DFT results

- Mn substituting for Al at the Σ5 (310)[001] symmetric tilt grain boundary in CsCl-type RuAl, 3.55 solute atoms per nm²: DFT-r2SCAN nearest-neighbour Mn–Ru spacing (minimum) 2.52 Å, nearest-neighbour Mn–Al spacing (minimum) 2.53 Å, shortest Mn-Mn contact 2.98 Å, Bader partial charge on the Mn solute 0.48 e, change in grain boundary normal expansion with respect to the clean boundary -0.02 Å, local magnetic moment on the Mn solute 3.63 μ_B